## cleavage of hydrogen from surface-bound CH3, with CH2 and H both staying adsorbed, on Mo5Si3(110) terminated by silicon
RPBE//rev-vdW-DF2 results
remark: not checked against measurements
reaction energy for separately adsorbed reactants and products: -0.09 eV

## Si0.5Ge0.5(100)-(2×1):F (one F per dimer atom), etch step (*Si)GeF3 + *Ge-F → *Si + *Ge + GeF4(g) (GeF4 leaving, with a neighbour's F; once the site has reacted with 2 F2), at the Ge that starts bonded to F at 1.70, F at 1.76, F at 1.76, F at 2.27 and Si at 2.37 Å, whose 2.37 Å bond breaks, 1.22 nm² cell
HSE06-D3(BJ)//r2SCAN+rVV10 results
remark: not checked against measurements; may include the relief of strain in an etched pit; one random arrangement of the alloy
ΔE_rxn to the adsorbed (pre-desorption) products: 1.07 eV